Compound, Space group, Method, Magnitude of the valence-band spin splitting [meV], Valence-band spin-splitting coefficient α [eV Å], SOC-induced conduction-band spin splitting [meV], Spin-splitting strength α in the conduction band [eV Å]
monoclinic V2Bi4O11, Cm, r2SCAN with spin–orbit coupling, 12, 0.18, 120, 0.64